When monoclinic Li2CO3 is calculated with r2SCAN meta-GGA, the vibrational Helmholtz energy A_vib at 50 K is 105 meV per atom, the vibrational Helmholtz energy A_vib at 100 K is 104 meV per atom, the vibrational Helmholtz energy A_vib at 200 K is 98 meV per atom, the vibrational Helmholtz energy A_vib at 298 K is 86 meV per atom, the vibrational Helmholtz energy A_vib at 600 K is 20 meV per atom and the vibrational Helmholtz energy A_vib at 1000 K is -116 meV per atom.
When Zn2MnTa2O8 [C2/c, #15] is calculated with r2SCAN+U, the vibrational Helmholtz energy A_vib at 50 K is 64 meV per atom, the vibrational Helmholtz energy A_vib at 100 K is 62 meV per atom, the vibrational Helmholtz energy A_vib at 200 K is 52 meV per atom, the vibrational Helmholtz energy A_vib at 298 K is 35 meV per atom, the vibrational Helmholtz energy A_vib at 600 K is -56 meV per atom and the vibrational Helmholtz energy A_vib at 1000 K is -232 meV per atom.
We ran r2SCAN meta-GGA on Ag3NSeO3 [R3c, #161] and found that its vibrational Helmholtz energy A_vib at 50 K is 53 meV per atom, its vibrational Helmholtz energy A_vib at 100 K is 48 meV per atom, its vibrational Helmholtz energy A_vib at 200 K is 28 meV per atom, its vibrational Helmholtz energy A_vib at 298 K is 0.0 meV per atom, its vibrational Helmholtz energy A_vib at 600 K is -124 meV per atom and its vibrational Helmholtz energy A_vib at 1000 K is -345 meV per atom.
We ran r2SCAN meta-GGA on β-BeO and found that its vibrational Helmholtz energy A_vib at 50 K is 116 meV per atom, its vibrational Helmholtz energy A_vib at 100 K is 116 meV per atom, its vibrational Helmholtz energy A_vib at 200 K is 114 meV per atom, its vibrational Helmholtz energy A_vib at 298 K is 109 meV per atom, its vibrational Helmholtz energy A_vib at 600 K is 67 meV per atom and its vibrational Helmholtz energy A_vib at 1000 K is -37 meV per atom.
When Gd5Y3O12 [I212121, #24] is calculated with r2SCAN meta-GGA, the vibrational Helmholtz energy A_vib at 50 K is 55 meV per atom, the vibrational Helmholtz energy A_vib at 100 K is 54 meV per atom, the vibrational Helmholtz energy A_vib at 200 K is 43 meV per atom, the vibrational Helmholtz energy A_vib at 298 K is 25 meV per atom, the vibrational Helmholtz energy A_vib at 600 K is -71 meV per atom and the vibrational Helmholtz energy A_vib at 1000 K is -254 meV per atom.
When Pb2O3 [P21/c] is calculated with r2SCAN meta-GGA, the vibrational Helmholtz energy A_vib at 50 K is 46 meV per atom, the vibrational Helmholtz energy A_vib at 100 K is 42 meV per atom, the vibrational Helmholtz energy A_vib at 200 K is 25 meV per atom, the vibrational Helmholtz energy A_vib at 298 K is -1 meV per atom, the vibrational Helmholtz energy A_vib at 600 K is -120 meV per atom and the vibrational Helmholtz energy A_vib at 1000 K is -335 meV per atom.
We ran r2SCAN meta-GGA on CsSbO2 [C2/c, #15] and found that its vibrational Helmholtz energy A_vib at 50 K is 44 meV per atom, its vibrational Helmholtz energy A_vib at 100 K is 39 meV per atom, its vibrational Helmholtz energy A_vib at 200 K is 17 meV per atom, its vibrational Helmholtz energy A_vib at 298 K is -13 meV per atom, its vibrational Helmholtz energy A_vib at 600 K is -145 meV per atom and its vibrational Helmholtz energy A_vib at 1000 K is -377 meV per atom.
We ran r2SCAN+U on SrNi3(CO3)4 [R32] and found that its vibrational Helmholtz energy A_vib at 50 K is 104 meV per atom, its vibrational Helmholtz energy A_vib at 100 K is 103 meV per atom, its vibrational Helmholtz energy A_vib at 200 K is 95 meV per atom, its vibrational Helmholtz energy A_vib at 298 K is 81 meV per atom, its vibrational Helmholtz energy A_vib at 600 K is 9 meV per atom and its vibrational Helmholtz energy A_vib at 1000 K is -136 meV per atom.
When Cu8O7 [I-4m2, #119] is calculated with r2SCAN meta-GGA, the vibrational Helmholtz energy A_vib at 50 K is 58 meV per atom, the vibrational Helmholtz energy A_vib at 100 K is 55 meV per atom, the vibrational Helmholtz energy A_vib at 200 K is 44 meV per atom, the vibrational Helmholtz energy A_vib at 298 K is 24 meV per atom, the vibrational Helmholtz energy A_vib at 600 K is -74 meV per atom and the vibrational Helmholtz energy A_vib at 1000 K is -261 meV per atom.
We ran r2SCAN+U on NbV2O6 [P1, #1] and found that its vibrational Helmholtz energy A_vib at 50 K is 74 meV per atom, its vibrational Helmholtz energy A_vib at 100 K is 73 meV per atom, its vibrational Helmholtz energy A_vib at 200 K is 66 meV per atom, its vibrational Helmholtz energy A_vib at 298 K is 53 meV per atom, its vibrational Helmholtz energy A_vib at 600 K is -23 meV per atom and its vibrational Helmholtz energy A_vib at 1000 K is -178 meV per atom.
We ran r2SCAN+rVV10 on CaYAuTe3 [P21/m, #11] and found that its vibrational Helmholtz energy A_vib at 50 K is 17 meV per atom, its vibrational Helmholtz energy A_vib at 100 K is 9 meV per atom, its vibrational Helmholtz energy A_vib at 200 K is -22 meV per atom, its vibrational Helmholtz energy A_vib at 298 K is -65 meV per atom, its vibrational Helmholtz energy A_vib at 600 K is -241 meV per atom and its vibrational Helmholtz energy A_vib at 1000 K is -534 meV per atom.
We ran r2SCAN meta-GGA on LaPdIn2 [Cmcm, #63] and found that its vibrational Helmholtz energy A_vib at 50 K is 18 meV per atom, its vibrational Helmholtz energy A_vib at 100 K is 11 meV per atom, its vibrational Helmholtz energy A_vib at 200 K is -18 meV per atom, its vibrational Helmholtz energy A_vib at 298 K is -59 meV per atom, its vibrational Helmholtz energy A_vib at 600 K is -229 meV per atom and its vibrational Helmholtz energy A_vib at 1000 K is -515 meV per atom.
We ran r2SCAN meta-GGA on Ag2In2SiS6 [Cc, #9] and found that its vibrational Helmholtz energy A_vib at 50 K is 37 meV per atom, its vibrational Helmholtz energy A_vib at 100 K is 32 meV per atom, its vibrational Helmholtz energy A_vib at 200 K is 11 meV per atom, its vibrational Helmholtz energy A_vib at 298 K is -20 meV per atom, its vibrational Helmholtz energy A_vib at 600 K is -155 meV per atom and its vibrational Helmholtz energy A_vib at 1000 K is -393 meV per atom.
When Gd3Ga5O12 garnet is calculated with r2SCAN meta-GGA, the vibrational Helmholtz energy A_vib at 50 K is 66 meV per atom, the vibrational Helmholtz energy A_vib at 100 K is 64 meV per atom, the vibrational Helmholtz energy A_vib at 200 K is 55 meV per atom, the vibrational Helmholtz energy A_vib at 298 K is 39 meV per atom, the vibrational Helmholtz energy A_vib at 600 K is -46 meV per atom and the vibrational Helmholtz energy A_vib at 1000 K is -216 meV per atom.
When Rb2Al2Si3O10 [Fdd2] is calculated with r2SCAN meta-GGA, the vibrational Helmholtz energy A_vib at 50 K is 87 meV per atom, the vibrational Helmholtz energy A_vib at 100 K is 85 meV per atom, the vibrational Helmholtz energy A_vib at 200 K is 74 meV per atom, the vibrational Helmholtz energy A_vib at 298 K is 57 meV per atom, the vibrational Helmholtz energy A_vib at 600 K is -27 meV per atom and the vibrational Helmholtz energy A_vib at 1000 K is -189 meV per atom.
We ran r2SCAN meta-GGA on LaAu2(SO4)4 [C2/m, #12] and found that its vibrational Helmholtz energy A_vib at 50 K is 91 meV per atom, its vibrational Helmholtz energy A_vib at 100 K is 89 meV per atom, its vibrational Helmholtz energy A_vib at 200 K is 78 meV per atom, its vibrational Helmholtz energy A_vib at 298 K is 62 meV per atom, its vibrational Helmholtz energy A_vib at 600 K is -20 meV per atom and its vibrational Helmholtz energy A_vib at 1000 K is -180 meV per atom.